1. the aqueous conversion of [Zr(C6H5O3)(OH)(H2O)4]²⁺ (pentagonal bipyramidal, singlet, ligand bound by 1 carbonyl O and 1 phenolic O) to [Zr(C6H5O3)(OH)(H2O)5]²⁺ (dodecahedral, singlet, ligand bound by 1 carbonyl O and 1 phenolic O), balanced by liquid water; ligand, in any protonation state: maltolate: LC-ωPBE-D3(BJ)/SMD//B3LYP-D4 with no outer waters (remark: not checked against measurements) ΔG°(25 °C) 22.4 kJ mol⁻¹
2. V_O defect in amorphous Ga-Zn oxide, Ga/Zn = 1/2, 156-atom sample no. 3, Fermi level at the conduction band minimum, against ½O2: HSE06 (remark: a learned potential made the glass; not checked against measurements; corrected for the glass's own relaxation) formation energy at the most stable site in charge state +2 3.31 eV
3. elementary step HCOOH* → CHOH* + O* on N(CH₃)₂-covered Mo(110) with 4.5 preadsorbed N(CH₃)₂ per nm², 1.12 nm² cell: rev-vdW-DF2 (remark: the layer rearranges into a higher form than its reference, and a lower one may exist) length of the breaking O-C bond in the transition state 1.76 Å, magnitude of the imaginary frequency at the transition state in the rigid-slab approximation 272 1/cm, q_Bader(ads) at the TS -1.08 e, zero-point energy contribution to the forward activation barrier -0.03 eV
4. a-In–Ga–Zn–O with cation ratio In:Ga:Zn = 5:1:6, O atom (bonded to 1 In and 3 Zn; 3.26 Å from the defect) at an O vacancy with one H 3.2 Å away (charge -1; as H on metal; the missing O was bonded to 1 In, 1 Ga and 1 Zn; the metals nearest to the vacant site are In at 1.7 Å, In at 2.0 Å, In at 2.3 Å, Zn at 2.3 Å and Zn at 3.7 Å): HSE06 on r2SCAN geometries (remark: such values missed their lab check; a learned potential made the glass; the structure isn't a minimum in HSE06; metals trap two of the electrons, and in HSE06 such forms are almost never as stable as charge +1) ¹⁷O quadrupolar coupling constant C_Q 2.32 MHz
5. Ti at the Σ9 (114)[1-10] symmetric tilt grain boundary in bcc W, substituting for W, 1.17 solute atoms per nm²: r2SCAN + Landauer transport (remark: this method missed its lab check on pure metals' clean boundaries; may not be converged) RA_doped − RA_clean 0 fΩ m², Sharvin-corrected specific resistance 1.32 fΩ m², mean reflection coefficient for electrons 53.5 %, Landauer G/A 0.4039 ×10¹⁵ S/m²
6. amorphous Ga2O3, O atom (neighbours Ga at 1.88 Å (which has 4 O), Ga at 1.93 Å (4 O), Ga at 1.94 Å (5 O); 2.36 Å from the defect) at an O vacancy (charge 0; the missing O was bonded to 3 Ga; nearest metals Ga at 1.5 Å, Ga at 1.6 Å, Ga at 2.1 Å, Ga at 3.2 Å and Ga at 3.4 Å): r2SCAN with a full core hole (remark: such values missed their lab check; a learned potential made the glass) O K-edge absorption onset shift relative to the same atom without the defect -0.51 eV, defect-induced shift of the same atom's O K-edge absorption centroid -0.06 eV
7. the reaction Ru(tmm)(CO)3* → Ru(tmm)(CO)2* + CO* on Ru(0001) precovered with 7.5 CO per nm², 1.59 nm² cell, tmm: trimethylenemethane: harmonic transition-state theory on r2SCAN+rVV10//rev-vdW-DF2 (remark: the same calculation in rev-vdW-DF2 missed its lab check on clean surfaces' barriers; an earlier saddle may be higher; may be too fast, as any rise to the separated fragments isn't counted) lg(k_fwd/s⁻¹) at 200 °C 12.0, lg(k_fwd/s⁻¹) at 300 °C 12.2, lg(k_fwd/s⁻¹) at 400 °C 12.3, base-10 logarithm of the reaction probability per incident gas molecule at 300 °C, if not blocked by the layer 0.0
8. [Cr(SO₄)(OH)(H₂O)₄](aq), octahedral, quartet, ligand bound by 1 sulfuryl O; ligand, in any protonation state: sulfate: ωB97M-V/SMD//B3LYP-D4 with 12 explicit outer waters Σq_IAO(outer H2O) 0.13 e
9. InP, point defect Au(In), in its lowest form at each charge: r2SCAN minimum principal component of the elastic dipole tensor, charge state -1, Fermi level at the valence band maximum (positive for expansion) -6.8 eV, P2 (principal elastic dipole components ordered P1 ≤ P2 ≤ P3, positive = expansive), q = -1, EF = E_VBM -2.1 eV, largest principal value of the elastic dipole tensor in charge state -1 with the Fermi level at the VBM (positive for lattice expansion) -2.1 eV
10. RhSi (Pnma), Ti migration by the vacancy mechanism, on Rh's site, paired with a vacancy of Rh, axes b < a < c: r2SCAN (remark: this method missed its lab check; an upper bound) Q at fixed vacancy concentration 2.57 eV
11. BAs (space group F-43m) doped with S to 1.1×10²¹ cm⁻³ (3.12% substitution of As), periodic array of neutral dopants, at the undoped r2SCAN lattice, no spin-orbit coupling: LAK on r2SCAN geometries (remark: the same calculation in HSE06 missed its lab check) rigid-band conductivity effective mass of the pure host at the same free-electron density 0.376 m₀, bare plasma frequency ωp of the pristine host under rigid-band n-type doping to the same carrier density 2.04 eV
12. hydroxylated α-Al2O3(0001), with 15.3 bridging OH per nm², Ru atom (in a molecule with no bond to the surface; bonded to 10 C) of intact adsorbed (2,4-dimethylpentadienyl)(ethylcyclopentadienyl)ruthenium, coverage 0.73 per nm²: PBEsol ΔSCF on r2SCAN+rVV10 geometries (remark: not checked against measurements; less sure for a transition metal in a compound) core-level Ru 3d5/2 binding-energy shift (relative to Ru bonded to 10 C in gaseous Ru(EtCp)(dmpd)) -0.84 eV